compound  space group  case  method  ⁶⁹Ga quadrupolar coupling constant C$_{Q}$ [MHz]  integrated spin magnetization in the atom's Voronoi volume [electrons]
wurtzite GaN  P6$_{3}$mc, #186  Pt$_{i}$, charge +1, spin 1/2, about C1 symmetry, nucleus: Ga with 4 N at 1.90 to 1.95 Å, 3.6 Å from the atom with the most spin  r2SCAN on HSE06 geometries  -8.60  0.002